First-principles data

Formula, Method, Largest atomic magnetic moment [μB], Magnetisation μ0M [T], Fermi-level spin polarization magnitude [%], Energy of the lowest non-ferromagnetic order relative to the ferromagnetic state [meV per magnetic atom], measured
cubic NpPd3, r2SCAN, 3.23, 0.00, 0.00, -31, "ordered moment = 2 μB (AuCu3 type, for Np, neutron diffraction or Mössbauer)"